At the r2SCAN+D3(BJ) level, Te_P (site 2 of 5) in SbP5 [Cm, no. 8] (substituted fraction x = 1/30) (remark: doubtful) shows a substitutional energy of 1.0 eV.